[r2SCAN] Ba₃V₂O₈ [No. 166]: number of electrons in occupied 5p states per Ba atom = 5.9, band center ε_5p − E_VBM of occupied Ba states = -10.06 eV, number of electrons in occupied 3d states per V atom = 3.0, band center ε_3d − E_VBM of occupied V states = -2.58 eV, number of electrons in occupied 2p states per O atom = 5.0, band center ε_2p − E_VBM of occupied O states = -1.55 eV